Computed values

Compound & Case & Functional & Remark & ¹⁷O quadrupole coupling C_Q (eQV_zz/h) [MHz] \\
\hline
InGaZnO$_4$ with an amorphous structure & O atom (bonded to 1 In and 2 Ga; to 2 In and 2 Ga without the defect; 3.73 Å from the defect) at an O vacancy (charge +2; the missing O was bonded to 3 In and 1 Zn; nearest metals Zn at 1.7 Å, In at 2.2 Å, In at 2.3 Å, Ga at 3.1 Å and Ga at 3.3 Å) & LAK on r2SCAN geometries & such values missed their lab check; a learned potential made the glass; includes a lasting rearrangement of the glass & -2.59 \\